Computed values

[DFT (r2SCAN)] NaLiBi₂O₆ (space group R32) (remark: doubtful: the cell and its end members may not have kept one structure): ΔH_mix relative to LiBiO₃ (R3̄c) and NaBiO₃ (R3̄c) = 23.52 meV atom⁻¹